We ran r²SCAN+rVV10 on r²SCAN geometries on one impact of a neutral 50 eV Kr atom on clean Si(100) surface with the p(2×2) buckled-dimer reconstruction (incidence along the surface normal, lateral distance 1.79 Å to an Si atom at the top and 0.84 Å to an Si atom 1.4 Å below the top, slab temperature 0 K) (remark: not checked against measurements; a longer run might end differently; not converged with the k-mesh; one trajectory, not a mean) and found that its post-impact energy of the relaxed slab and all species leaving it, kinetic energy excluded, with respect to the original slab and the isolated projectile is 9.03 eV.

When one impact of a neutral 50 eV Ar atom on hydroxylated monoclinic HfO2(001), with 7.6 bridging OH per nm², after adding 7.6 HF per nm² (incident along the normal, aimed at a point 0.1 Å from the highest Hf atom, on a line that passes 0.70 Å from F at the top and 1.99 Å from H at the top, slab at 0 K) is calculated with r²SCAN+rVV10 on r²SCAN geometries (remark: not checked against measurements; a longer run might end differently; an atom too slow to escape was removed all the same; one trajectory, not a mean), the post-impact energy of the relaxed slab and all species leaving it, kinetic energy excluded, with respect to the original slab and the isolated projectile is 5.27 eV.

When one impact of a neutral 25 eV Kr atom on amorphous SiO2 with 4.1 Si-CH3 per nm² (perpendicular incidence, aimed 0.1 Å off the highest Si atom, path 1.28 Å from H (1.7 Å above the top) and 1.40 Å from C (0.8 Å above the top), substrate at 0 K) is calculated with r²SCAN+rVV10 on r²SCAN geometries (remark: not checked against measurements; one trajectory, not a mean; a learned potential made the glass; too near zero to tell its sign), the post-impact energy of the relaxed slab and all species leaving it, kinetic energy excluded, with respect to the original slab and the isolated projectile is 0.23 eV.